DFT results

Q: What does HSE give for a complex of a C antisite on the Si site and a Si antisite on the C site in 4H-SiC (space group P6<sub>3</sub>mc, #186) (4H polytype, charge +1, spin 1/2, on the hexagonal site of C and the quasi-cubic site of Si, about Cs symmetry, nucleus: C with 4 Si at 1.87 to 1.91 Å, 3.11 Å from the atom with the most spin, mean of 2 alike)?
A: The principal ¹³C hyperfine value (smallest in size) is 6.11 MHz, the principal ¹³C hyperfine value (middle in size) is 6.32 MHz, the principal ¹³C hyperfine value (largest in size) is 43.7 MHz and the core-polarization part of the isotropic ¹³C hyperfine coupling is -14.2 MHz.